Calculated properties

one adsorbed Mn atom on a (111)-oriented Al substrate compressed by 3% along both in-plane directions / r²SCAN+rVV10 / shortest distance to an Al atom at the most stable adsorption site 2.63 Å / height above the topmost atom of the clean surface at the most stable adsorption site 2.03 Å / q_Bader at the most stable adsorption site -0.06 e / adatom spin moment magnitude (Hirshfeld) at the preferred adsorption site 4.75 Bohr magnetons